Simulation summary

formula	symmetry	case	theory	result
β-tin-type InSb	I-4m2	-0.5% biaxial strain in the (001) plane	r²SCAN+rVV10	electronic density of states near the Fermi level (within about 0.2 eV) 0.381 states/eV per atom; avg. Fermi velocity v_F 12.57 10⁵ m/s
tetragonal lithium vanadium oxide (LiVO2)	I4_1/amd, #141	-2.4% uniaxial strain parallel to [110]	DFT-PBE	atomic volume 8.7 Å³ per atom